Simulation summary

Crystal & Case & Theory & Remark & Result \\
\hline
fluorinated monoclinic HfO2(-111), with 18.3 F per nm² & one impact of a neutral 25 eV F atom, incident along the normal, on a line that passes 1.14 Å from F 1.0 Å above the top and 1.30 Å from Hf 0.5 Å below the top, slab at 0 K, depths below the host's highest atom, negative above it & r2SCAN molecular dynamics & one trajectory, not a mean & depth of the projectile (at 0.6 fs) -3.54 Å; depth of the projectile (at 4.5 fs) -2.91 Å; depth of the projectile (at 8.5 fs) -2.28 Å; depth of the projectile (at 12.6 fs) -1.65 Å; depth of the projectile (at 17 fs) -1.05 Å; depth of the projectile (at 21.6 fs) -0.47 Å \\
F-terminated Si(100)-(2×1) (one F per dimer atom) & one impact of a neutral 15 eV Ar atom, incident along the normal, aimed at a point 0.1 Å from the highest Si atom, on a line that passes 0.59 Å from F 1.5 Å above the top and 0.10 Å from Si at the top, slab at 0 K, depths below the host's highest atom, negative above it & r2SCAN molecular dynamics & one trajectory, not a mean & depth of the projectile (at 59.1 fs) -1.75 Å; depth of the projectile (at 99.9 fs) -1.35 Å; depth of the projectile (at 142.4 fs) -1.59 Å; depth of the projectile (at 184.4 fs) -2.09 Å; depth of the projectile (at 253.4 fs) -3.28 Å; depth of the projectile (at 286.4 fs) -3.89 Å \\